DFT-r2SCAN predicts that RuRh₅Al₆ in Immm has a ΔEf of -1.14 eV/atom.